DFT results

Compound; Space group; System; Method; Remark; Result
(001)-oriented In2WO6 surface; P4_2/mnm, #136; 9.6 Å slab; WC; doubtful: it includes the strain energy of another functional's geometry; E_surf 1.2 J m-2
ordered Sn0.75Si0.25S2; -; Sb_Sn center (site 2 of 2) in a sheet, 1 out of 6; DFT-PBEsol; -; "a-axis length 6.156 Å; lattice parameter b 7.131 Å; thickness between the outermost atoms 3.043 Å; mean dopant–neighbour distance over the 6 closest atoms 2.613 Å; relative variation of the area per atom 0.419 %"